Calculated properties

Al4CO4 (space group No. 9) was studied in DFT-HSE06, where its calculated electronic band gap equals 4.97 eV.